Pd2Sn3 (P63/mmc), (0001) surface, 6.5 Å film | DFT (LDA) | density of states within about 0.2 eV of the Fermi energy 0.505 states/eV per atom
Hf$_3$Co$_2$NiSi$_3$(11$\bar{2}$0) (P3m1, No. 156), 7.9-Å-thick slab | BEEF-vdW | density of states within about 0.2 eV of the Fermi energy 0.607 states/eV per atom